First-principles data

1. W (110) (Im-3m)/cubic AlAs (110): r2SCAN+rVV10 smallest cross-interface atomic separation 2.52 Å, dipole-induced potential shift at the interface 0.455 eV
2. cubic Nb (100)/rhombohedral CaPdF6 (11-20), fit 2: r2SCAN+rVV10 smallest cross-interface atomic separation 2.01 Å, dipole-induced potential shift at the interface -3.56 eV
3. tetragonal WSi2 (101)/hexagonal MoTe2 (0001): r2SCAN+rVV10 smallest cross-interface atomic separation 2.72 Å, dipole-induced potential shift at the interface 0.761 eV
4. trigonal SrSb2O6 (10-11)/trigonal SiO2 (10-10): r2SCAN+rVV10 smallest cross-interface atomic separation 1.65 Å, dipole-induced potential shift at the interface -1.87 eV
5. tetragonal IrO2 (110)/cubic SrTiO3 (100), fit 2: r2SCAN+rVV10 smallest cross-interface atomic separation 1.87 Å, dipole-induced potential shift at the interface 1.37 eV
6. cubic C (110)/tetragonal BaO2 (110), fit 4: r2SCAN+rVV10 smallest cross-interface atomic separation 3.10 Å
7. cubic VN (100)/rhombohedral CdCN2 (01-12): r2SCAN+rVV10 smallest cross-interface atomic separation 2.22 Å, dipole-induced potential shift at the interface 0.0466 eV
8. cubic FeNi3 (110)/cubic HfO2 (110): r2SCAN+rVV10 smallest cross-interface atomic separation 1.93 Å, dipole-induced potential shift at the interface 1.06 eV
9. cubic Ta (110)/orthorhombic Cu2MgSiS4 (110): r2SCAN+rVV10 smallest cross-interface atomic separation 2.41 Å, dipole-induced potential shift at the interface 0.881 eV
10. cubic Pt (111)/monoclinic NbAs2 (001), fit 2: r2SCAN+rVV10 smallest cross-interface atomic separation 2.52 Å, work function difference (Pt minus NbAs2) 1.85 eV
11. cubic VN (100)/cubic ZnAl2O4 (100): r2SCAN+rVV10 smallest cross-interface atomic separation 1.86 Å, dipole-induced potential shift at the interface -2.19 eV
12. cubic Al (100)/orthorhombic ZnSiN2 (010): r2SCAN+rVV10 smallest cross-interface atomic separation 1.90 Å, dipole-induced potential shift at the interface 0.192 eV